DFT results

Formula; Space group; Case; Method; Lattice constant a [Å]; Lattice constant c [Å]; Mean distance from the doped site to its 6 nearest neighbours [Å]; Change in volume per atom [%]
rhombohedral Ag4Mn3Te8 (silver manganese telluride); R-3m, No. 166; Mn-site Bi (Bi_Mn), 1 of 6 replaced; r2SCAN meta-GGA; 8.290; 21.21; 3.080; 4.144